Calculated properties

- fluorine incorporated in place of oxygen in an amorphous In-Ga-O network (In-to-Ga ratio of 2 to 1): DFT-r2SCAN (remark: a learned potential made the glass; not checked against measurements; some of its traps are shallow in r2SCAN, and may ionise in a larger cell) standard deviation over sites of the transition level (+1/-1) 0.34 eV